DFT results

CaNi7Ge12O32 [Cm] | r2SCAN+U | bulk modulus: 157 GPa
triclinic MnZr3(P2O7)4 [P1, #1] | r2SCAN | volume: 14 Å³/atom